Calculated properties

Calculations on H3PO2Cl [P1, #1] with r²SCAN+D4 yield a density of 1.87 g/cm³.
Calculations on CsAgH2 [Immm] with r2SCAN meta-GGA yield a density of 4.42 g/cm³, an energy above competing phases of 7 meV/atom and a cohesive energy of 2.18 eV/atom.
With r²SCAN+rVV10, we obtain for AgGaI4 [P-42c, #112] a density of 5.00 g/cm³, an energy above competing phases of 13 meV/atom and a cohesive energy of 2.47 eV/atom.
Calculations on GdMgPd [P-62m] with r2SCAN meta-GGA yield a density of 7.24 g/cm³, an energy above competing phases of -19 meV/atom, a cohesive energy of 3.92 eV/atom and a states at Fermi level of 0.64 per eV per atom.
Calculations on BaLa2O4 [Cc, #9] with r²SCAN+rVV10 yield a density of 6.58 g/cm³, an energy above competing phases of 68 meV/atom and a cohesive energy of 6.58 eV/atom.
With r²SCAN+U+rVV10, we obtain for VReCl6 [P-31c, #163] a density of 4.08 g/cm³ and an energy above competing phases of 15 meV/atom.
With r2SCAN meta-GGA, we obtain for CsRbNb2Cl6 [Fm-3m, #225] a density of 3.77 g/cm³, an energy above competing phases of 193 meV/atom and a cohesive energy of 3.83 eV/atom.
With DFT (PBE), we obtain for ScTi2B6 [P6/mmm, #191] a density of 4.21 g/cm³, an energy above competing phases of -4 meV/atom, a cohesive energy of 6.79 eV/atom and a states at Fermi level of 0.19 per eV per atom.
Calculations on La2MnVO6 [R-3, #148] with r²SCAN+U yield a density of 6.43 g/cm³ and an energy above competing phases of 7 meV/atom.
Calculations on Cu4NiO5 [Imm2, #44] with r2SCAN meta-GGA yield a density of 6.62 g/cm³, an energy above competing phases of 52 meV/atom and a cohesive energy of 4.23 eV/atom.
Calculations on NaDyPt4 [F-43m] with DFT (PBE) yield a density of 14.49 g/cm³, an energy above competing phases of -51 meV/atom and a states at Fermi level of 0.91 per eV per atom.
Calculations on Y2AsI2 [P-3m1, #164] with r²SCAN+rVV10 yield a density of 5.33 g/cm³, an energy above competing phases of -93 meV/atom, a cohesive energy of 4.66 eV/atom and a states at Fermi level of 0.29 per eV per atom.